First-principles data

PET-OMat-S (machine-learned potential) run on Al3N2P (Imm2) finished: bulk modulus B0 = 137 GPa
HSE06 run on Sr3Ca5N4Se (Cm) finished: mean Ca–neighbor distance (3 nearest neighbors) = 2.457 Å, mean Sr–neighbor distance (3 nearest neighbors) = 2.658 Å